Q: What does HSE06 + spin-orbit coupling give for CB electrons in orthorhombic RbNa$_2$BO$_3$ (space group Pmmn)?
A: The S (900 K, doping 1e+18 cm⁻³) is -539 μV K⁻¹, the S (900 K, doping 1e+19 cm⁻³) is -342 μV K⁻¹ and the S (900 K, doping 1e+20 cm⁻³) is -159 μV K⁻¹.

Task: estimate the HSE06 + spin-orbit coupling result for mobile holes (h⁺) in orthorhombic Na$_2$AgSb (space group Cmcm).
Answer: S (900 K, doping 1e+18 cm⁻³) 619 μV K⁻¹, S (900 K, doping 1e+19 cm⁻³) 494 μV K⁻¹, S (900 K, doping 1e+20 cm⁻³) 311 μV K⁻¹ and S (900 K, doping 1e+21 cm⁻³) 167 μV K⁻¹